Calculations on In incorporated on the Sn sublattice (In$_\text{Sn}$) in Pb$_8$Sn$_2$S$_5$Se$_5$ in P$\bar{1}$ (1 in every 4 substituted) with GAM (remark: doubtful: the moment doesn't fit the electron count, so bands are partly filled on this k-mesh) yield a total magnetization of the cell of 0.645 Bohr magnetons and a maximum local spin moment of 0.162 Bohr magnetons.
With HISS+SOC, we obtain for a (001)-oriented Ba$_3$Si$_2$As$_4$ surface in C2/c (6.5 Å thick layer) a VBM depth below vacuum of 4.11 eV.
Calculations on a neutral vacant Cd site (Va$_\text{Cd}$) in Cd$_2$OTe in I$\bar{4}$2d (32-atom host supercell) with r2SCAN meta-GGA yield a greatest distance moved by any host atom of 0.705 Å.
Calculations on a (001)-oriented Pd$_7$InSb$_2$As$_2$ surface in C2/m (15.1 Å thick layer) with r2SCAN meta-GGA yield a mean NN distance of 2.549 Å, a slab thickness between the outermost nuclei of 13.03 Å and a minimum nearest-neighbour distance of 2.409 Å.
Calculations on the (11-20) surface of Ni6In2SnSb in P-6m2 (4.1 Å film) with DFT-LDA (remark: doubtful: it includes the strain energy of another functional's geometry) yield a surface energy of 1.34 J/m2.
Calculations on Co incorporated on the Pd sublattice (Co$_\text{Pd}$) in PdCuAl$_2$ in Fm$\bar{3}$m (1 in every 8 substituted) with r²SCAN+rVV10 yield a substitution energy of 0.89 eV.
Calculations on a (11$\bar{2}$0)-oriented Ba$_2$H$_3$I surface in P$\bar{3}$m1 (11.1 Å thick layer) with DFT (PBEsol) yield a VBM depth below vacuum of 3.59 eV.
With r2SCAN meta-GGA, we obtain for a (100)-oriented Sc$_2$Cu$_2$In surface in P4/mbm (14.3 Å thick layer) a work function of 3.41 eV.
Calculations on a free-standing 2D crystal of Ag$_2$BrCl$_3$ in Pm (number of layers: 5) with r²SCAN+D3(BJ) yield a mean NN distance of 2.487 Å, a thickness between the outermost atoms of 25.72 Å and a mean layer spacing of 5.650 Å.
With HSE12s+SOC, we obtain for a (11$\bar{2}$0)-cut slab of CaZrP$_2$ (approximately 9 Å thick, indexed in the ordered unit cell, with Ba on the outermost Ca sites) (remark: doubtful: so small a gap may close between the k-points) a calculated bandgap of 0.08 eV.
Calculations on Pt2PdF9 in P321 with SG4 (remark: doubtful: a missing or small moment may come from starting with too little spin, or none) yield an average DOS within approximately ±0.4 eV of the Fermi level of 0.452 states/eV per atom.
With HSE06 hybrid DFT, we obtain for a (100)-oriented WCo$_2$Ni surface in I4/mmm (5.4 Å thick layer) a calculated bandgap of 0.00 eV.
Calculations on a (100)-oriented Sr$_2$NiO$_3$Cl surface in P4/nmm (9.5 Å thick layer) with DFT (PBEsol) yield a net spin moment of 0.14 Bohr magnetons per atom.
Calculations on La$_2$TeS$_2$ in Fddd with DFT (PBEsol) yield an atomic volume of 33.6 A^3/atom.
With DFT (PBEsol), we obtain for a (101)-oriented MgZr$_3$Co$_2$ surface in P4/mmm (11.8 Å thick layer) a surface energy of 1.78 J/m2.
With r2SCAN meta-GGA, we obtain for a neutral vacant Ir site (Va$_\text{Ir}$) (8-fold site) in Hf$_4$FeIr$_3$ in I4/mmm (32-atom host supercell) an average DOS within approximately ±0.4 eV of the Fermi level of 0.547 states/eV per atom, a spin polarization P close to the Fermi level of 25.57 % and a maximum local spin moment of 1.968 Bohr magnetons.
Calculations on Cl incorporated on the S sublattice (Cl$_\text{S}$) (2-fold site) in InAlS$_2$ in C2/m (1 in every 16 substituted) with DFT (PBEsol) yield an average DOS within approximately ±0.4 eV of the Fermi level of 0.055 states/eV per atom.
Calculations on Y$_8$Ge$_5$Sn in I$\bar{4}$ with HSE06 hybrid DFT yield an average DOS within approximately ±0.4 eV of the Fermi level of 0.342 states/eV per atom, a G$_{VRH}$ of 45.24 GPa, an E$_{VRH}$ of 111.5 GPa, a stiffness matrix element C11 of 148.8 GPa, a stiffness matrix element C12 of 28.12 GPa and a stiffness matrix element C13 of 28.82 GPa.
Calculations on a (110)-oriented CaAuZn$_3$ surface in Cmcm (20.5 Å thick layer) with r2SCAN meta-GGA yield a mean NN distance of 2.649 Å, a slab thickness between the outermost nuclei of 18.66 Å and a minimum nearest-neighbour distance of 2.509 Å.
Calculations on Ag incorporated on the Ni sublattice (Ag$_\text{Ni}$) (site 1 of 2) in Hf$_2$TiPd$_2$Ni$_2$Sb$_4$ in P1 (1 in every 6 substituted) with r²SCAN-L yield an average DOS within approximately ±0.4 eV of the Fermi level of 0.414 states/eV per atom.
Calculations on Ti incorporated on the Sc sublattice (Ti$_\text{Sc}$) (site 1 of 3) in YSc$_3$Cu$_4$ in P4/mmm (1 in every 12 substituted) with PET-OMat-S (machine-learned potential) yield a substitution energy of 0.66 eV.
Calculations on a (100)-cut slab of Nb$_8$V$_2$Mo (approximately 8 Å thick, indexed in the ordered unit cell, with Ti on the outermost V sites) with r2SCAN meta-GGA yield an average DOS within approximately ±0.2 eV of the Fermi level of 1.195 states/eV per atom.
Calculations on a neutral Al-on-Ni antisite in NbCoNiAl in F-43m (32-atom cell) with TM yield an average DOS within approximately ±0.4 eV of the Fermi level of 0.729 states/eV per atom, a spin polarization P close to the Fermi level of -30.83 %, a total magnetization of the cell of 7.888 Bohr magnetons and a maximum local spin moment of 0.915 Bohr magnetons.
Calculations on In$_2$Se in C2/m with HSE06 hybrid DFT (remark: doubtful: it includes the strain energy of another functional's geometry) yield a ΔH$_f$ of -0.32 eV per atom.